DFT results

compound  space group  system  theory  remark  defect formation energy [eV]
ordered In0.5Ga0.5P0.5As0.5  #1  neutral v_As (site 3 of 3), 24-atom supercell, referenced to the pure elements  GGA-PBEsol  doubtful  2.18
ordered Rb0.5K0.5Br0.5I0.5  #123  neutral v_I, 32-atom supercell, referenced to the pure elements  GGA-PBEsol  doubtful: it includes the strain energy of another functional's geometry  3.65
rh-indium oxide  -  neutral v_In, O-rich environment, 30 atoms per supercell  GGA-PBEsol  -  4.79
Ge2Si5  #8  neutral v_Si (site 6 of 10), Si-rich environment, 42 atoms per supercell  MACE-MPA-0 (machine-learned potential)  -  2.06